{"formula": "orthorhombic ordered Ba0.5Sr0.5ZrO3", "sg": "Amm2", "xc": "SevenNet-0+D3(BJ) (machine-learned potential)", "mean atomic volume [Å^3/atom]": 14.9}
{"formula": "rhombohedral MgGaInO4", "sg": "R3m", "xc": "PBEsol", "mean atomic volume [Å^3/atom]": 11.7}
{"formula": "rhombohedral NiCoGe2Si2", "sg": "R-3m", "xc": "PBE", "DOS within ~0.2 eV of EF [states/eV per atom]": 0.201}
{"formula": "rhombohedral GaTlZnO4", "sg": "R3m", "case": "at 3 gigapascals", "xc": "SCAN", "direction-averaged hole mass mh (harmonic mean) [m_e]": 0.874}
{"formula": "CeZrNi4", "sg": "F-43m", "case": "+3% uniaxial strain along [111], other dimensions held", "xc": "PBEsol", "average nearest-neighbor distance ⟨dNN⟩ [angstrom]": 2.612, "minimum first-shell coordination distance d_min of Ce [angstrom]": 2.898, "maximum first-shell bond length around cerium [angstrom]": 3.073}
{"formula": "trigonal ordered ZrSSe0.5Te0.5", "sg": "P3m1", "xc": "vdW-DF", "E_form [eV per atom]": -1.31}
{"formula": "monoclinic NbTi2N3", "sg": "C2/m", "case": "(001) biaxial strain, ε = -2%", "xc": "PBE", "DOS within ~0.4 eV of EF [states/eV per atom]": 0.426}
{"formula": "niobium(IV) sulfide", "case": "2D sheet", "xc": "PBE", "DOS within ~0.2 eV of EF [states/eV per atom]": 0.889, "average in-plane Young's modulus Y2D [N/m]": 87.81}
{"formula": "Li2YBiS4", "sg": "C2/m", "xc": "GW (G0W0@PBEsol)", "calculated band-gap energy [eV]": 2.75}
{"formula": "trigonal InNaBr4", "sg": "P3m1", "xc": "LDA", "B0 [GPa]": 32}
{"formula": "FePtNi", "sg": "I4mm", "case": "on the lattice of FeCoNi", "xc": "PBEsol", "DOS within ~0.2 eV of EF [states/eV per atom]": 0.717, "avg. Fermi velocity vF [10⁵ m/s]": 2.969, "spin polarization around the Fermi energy [%]": -25.66, "highest spin magnetic moment among all atomic sites [Bohr magnetons]": 2.745}
{"formula": "cubic Ru2NbTi", "sg": "Fm-3m", "xc": "PBE", "polycrystalline Poisson's ratio ν (Hill average)": 0.363, "longitudinal wave speed cL in a polycrystal [km/s]": 5.828, "transverse acoustic velocity vT in polycrystalline form [km/s]": 2.700, "Debye temperature from elastic wave velocities [K]": 364.7}
{"formula": "tetragonal lutetium orthotantalate", "sg": "P-4m2", "xc": "r2SCAN", "direction-averaged hole mass mh (harmonic mean) [m_e]": 1.447}
{"formula": "tetragonal manganous sulfide", "sg": "I-4m2", "measured": "MnS (cubic): density = 3.99 g/cm³ (298 K)", "xc": "PBE", "unit-cell parameter a [angstrom]": 3.912, "c-axis lattice parameter [angstrom]": 5.378, "density [g/cc]": 3.510, "average nearest-neighbor distance ⟨dNN⟩ [angstrom]": 2.374, "minimum first-shell coordination distance d_min of Mn [angstrom]": 2.374, "maximum first-shell bond length around manganese [angstrom]": 2.374}
{"formula": "tetragonal In2FeNiSm", "sg": "I-4m2", "xc": "MACE-MPA-0 (machine-learned potential)", "remark": "doubtful: it relaxed to a cell whose proportions differ from the given one's by over 8%", "mean atomic volume [Å^3/atom]": 20.9}
{"formula": "rhombohedral hafnium nitride iodide", "sg": "R-3m", "xc": "r2SCAN+rVV10", "remark": "without LO-TO splitting", "highest optical phonon frequency at Γ [cm^-1]": 623}
{"formula": "orthorhombic PtFe2Mn", "sg": "Pmm2", "case": "+1.5% strain applied along the [010] axis", "xc": "PBE", "unit-cell parameter a [angstrom]": 3.036, "b-axis lattice constant [angstrom]": 4.228, "c-axis lattice parameter [angstrom]": 8.408, "density [g/cc]": 11.13, "average nearest-neighbor distance ⟨dNN⟩ [angstrom]": 2.561, "minimum first-shell coordination distance d_min of Fe [angstrom]": 2.505}
{"formula": "tetragonal Al4Ag", "sg": "I4/mmm", "xc": "EAM (force field)", "mean atomic volume [Å^3/atom]": 16.6}
{"formula": "trigonal TaSi2CGe2", "sg": "P3m1", "xc": "PBE", "E_form [eV per atom]": 0.23}
{"formula": "WMoSe4", "case": "sheet", "xc": "PBE", "CBM depth below vacuum [eV]": 3.76}
{"formula": "monoclinic AlMgNaO3", "sg": "C2/c", "xc": "MACE-MPA-0 (machine-learned potential)", "remark": "without LO-TO splitting", "highest optical phonon frequency at Γ [cm^-1]": 869}
{"formula": "trigonal ordered In0.25Ga0.25Al0.5P", "sg": "P3m1", "case": "40% unlike-species pairs, P3m1 ordering", "xc": "PBEsol", "calculated band-gap energy [eV]": 1.11}
{"formula": "orthorhombic Sn2CuAu", "sg": "Imm2", "xc": "PBEsol", "mean atomic volume [Å^3/atom]": 20.5}
{"formula": "InGaZnO4", "sg": "R3m", "case": "+1% uniaxial strain along [11-20], other dimensions held", "xc": "SevenNet-l3i5 (machine-learned potential)", "strain energy [meV per atom]": 0.847, "uniaxial normal stress (compression negative) [GPa]": 2.211}